Calculated properties

According to RPBE, a neutral Al vacancy (site 1 of 4) in Nb3Al5 (space group Pmmm) (32-atom cell) has a density of states within about 0.4 eV of the Fermi level of 0.516 states/eV per atom.
At the r2SCAN+rVV10 level, Ta₂NbC₂Si (space group I4mm) shows a density of states within about 0.2 eV of the Fermi level of 0.228 states/eV per atom.